Simulation summary

We ran optB88-vdW on PbGe₅C₂ [P3m1] and found that its formation energy per atom is 1.1 eV per atom.

We ran DFT (LDA) on cubic aluminum trifluoride ((001)-plane biaxial strain: -1%) and found that its CBM effective mass is 0.56 m_0.

We ran MACE-MPA-0 (machine-learned potential) on AgCo₂ [I4/mmm] ((001) biaxial strain, ε_∥ = -3.6%, ε_⊥ = 0) and found that its E_strain is 34.55 meV atom⁻¹ and its average in-plane stress (σ_xx + σ_yy)/2 (tensile > 0) is -12.75 GPa.

When SnGe₅ [P2₁] is calculated with DFT-PBEsol, the formation energy per atom is 0.1 eV per atom.